First-principles data

* AgLaSn in P6_3/mmc: OFR2 formation energy from the elements -0.69 eV per atom
* BaMgZn2Al2 in P-3m1: MACE-MPA-0 (machine-learned potential) formation energy from the elements -0.19 eV per atom
* Ga6P3Sb2As in Cm: r2SCAN+rVV10 formation energy from the elements -0.34 eV per atom
* ordered Hg0.5Zn0.5Te in Cm: DFT (PBEsol) formation energy from the elements -0.26 eV per atom